Formula, Space group, System, Functional, Remark, Result
the gas-phase reaction ReCp(CO)2(PMe3) → ReCp(CO)(PMe3) + CO, -, -, PBE0-D3(BJ), not checked against measurements; a ground state's spin is unsure, bond strength as the dissociation enthalpy at T = 298 K 328.8 kJ mol⁻¹; entropy of reaction at 298 K and 1 bar 166 J/(mol K)
LiIrAl2, Fm-3m, r2SCAN structure, r2SCAN + SOC + Boltzmann transport with a constant relaxation time, the same calculation in r2SCAN missed its lab check on Hall coefficients for a constant mean free path, ordinary low-field Hall coefficient RH at 295 K (negative for electrons) 0.716 ×10⁻¹⁰ m³/C
"Ru(0001), with a full layer of H in fcc hollows", -, "O atom (in H2O2; bonded to H and O; donating an H bond to O) of reacted O3 (split into H2O2 (with H2 from the slab, on Ru) and O (on Ru)), coverage 0.99 per nm²", RPBE ΔSCF on r2SCAN+rVV10 geometries, other products may be lower, "EB(O 1s) (EF = 0, calibrated to one experimental line) 531.68 eV"
theta-copper dialuminide, -, point defect v(Al), RPBE, not checked against measurements, "P_min, lowest principal value of the elastic dipole tensor Pij (P > 0 for expansion) -3.9 eV; second-largest principal component of the elastic dipole tensor (positive if the defect expands the lattice) -2.7 eV; largest eigenvalue of the defect force-dipole tensor (positive when the defect expands the lattice) -0.5 eV"
O-deficient t-ZrO2 (P42/nmc) with 3.12% of O sites vacant and uncompensated, -, "clamped to the polar phase's (001) plane at +2% biaxial strain, in its own lowest orientation, Zr32O62 cell", DFT (LDA), "not checked against measurements; the cell is held, and may deform if free", ⟨ε∞⟩ 6.07
Si(111) with one H bonded to every outermost Si atom, -, "etch step (*Si)2SiF2 + HF(g) + H2O(g) → (*Si)SiF3 + *SiH + H2O(g) (HF breaking the Si-Si back bond, with H2O as the proton's relay; once the site has reacted with 1 HF), 1.15 nm² cell", r2SCAN+rVV10, -, ZPE correction to the activation energy from the adsorbed state -0.09 eV; ZPVE correction to the saddle-point energy relative to isolated reactants 0.08 eV; zero-point correction to the joint adsorption energy of both molecules before they react 0.16 eV; ZPVE correction to ΔE_rxn (separated products relative to separated reactants) 0.04 eV
unsupported (011) nanosheet comprising 8 cationic layers of m-ZrO2 (P21/c), -, with 1 × (O replaced by NH) on each face per 38 Å² cell, r2SCAN on r2SCAN+rVV10 geometries, not checked against measurements, "surface formation energy (mean of both faces, relative to the crystal and free NH3 and H2O at 0 K) 2.0 J/m^2; formation energy relative to bulk monoclinic P21/c and gas-phase NH3 and H2O at 0 K 605.3 meV per cation; substitution energy relative to the clean slab, per O replaced by NH, with NH3 as reactant and H2O as by-product (negative if exothermic) 1.080 eV"
cubic Y2O3, Ia-3, "Bi on Y's site, on the 8a site with 6 O neighbours at a mean 2.28 Å, in the growth that favours it most, with chemical potentials relative to the elements of -1.66 eV for Bi and -8.04 eV for Y", r2SCAN with HSE06 band edges, not checked against measurements, E_form at the VBM (q = +2) -3.10 eV; E_form at the VBM (q = +1) -1.32 eV; E_form at the VBM (q = 0) 0.39 eV; E_form at the VBM (q = -1) 5.16 eV; E_form at the VBM (q = -2) 9.87 eV; midgap formation energy 0.39 eV
beta-Si3N4, P63/m, "B on Si's site, charge 0, Cs symmetry", RPBE at r2SCAN's lattice, -, average distance between the defect B and its 3 neighbouring N atoms in a supercell of 84 lattice sites sampled at a single k-point 1.594 Å
the aqueous equilibrium [In(H2O)6]³⁺ + C7H5N2⁻ ⇌ [In(C7H6N2)(OH)(H2O)4]²⁺ + H2O, -, "ligand, in any protonation state: benzimidazole", ωB97M-V/SMD//B3LYP-D4 with no outer waters, this method missed its lab check; the method's mean absolute error on like measurements is 8.1 log units, log stability constant (log₁₀ K) at 25 °C 20.7; standard reaction Gibbs energy at 25 °C -118.4 kJ mol⁻¹
alpha-quartz silicon(IV) oxide, "P3221, no. 154", "(F(i) + As(Si)) complex, charge -1, spin 1/2, about C1 symmetry, nucleus: O with 1 Si at 1.60 Å and 1 As at 1.84 Å, 1.84 Å from the atom with the most spin", r2SCAN on HSE06 geometries, this charge is never the stable one; in a test radical the isotropic part was over 25% off the all-electron value, "a_iso(¹⁷O) -115 MHz; oxygen-17 anisotropic hyperfine constant b, defined by A∥ = a + 2b -22.3 MHz"
the aqueous cleavage of the Mo-O bond of MoO2(OH)-OMoO2OH (a cluster model of MoO3) by H2O2 (keeping its O-O bond), -, "3 further explicit waters, etchant at 1 mol/L, a path on which the metal first binds the new group", ωB97M-V/C-PCM//B3LYP-D4, "this method missed its lab check; includes the metal's uptake of water; the metal may hold too few waters; forms with a further bridge, which can be much lower, were left out", "ΔG(separated reactants → reactant complex) at 25 °C 11.2 kJ mol⁻¹; G(first intermediate) − G(separated reactants) at 25 °C (intermediate with the bond intact and a new non-water group on the metal) 29.2 kJ mol⁻¹; free energy of intermediate 2, with the bond unbroken and a new non-aqua ligand on the metal centre, relative to the isolated reactants at 25 °C 29.7 kJ mol⁻¹; Gibbs energy ΔG of the Mo–O bond-breaking transition state TS3 at 25 °C referenced to infinitely separated reactants 54.4 kJ mol⁻¹; Gibbs free energy of the product complex relative to the separated reactants at 25 °C 35.6 kJ mol⁻¹"